Computed values

orthorhombic ScMn2B6 (space group Immm, no. 71), spins ferromagnetic / r2SCAN / density of states within about 0.4 eV of the Fermi level 0.338 states/eV per atom / spin polarisation near the Fermi level -16.04 % / largest spin moment on one atom 1.546 μB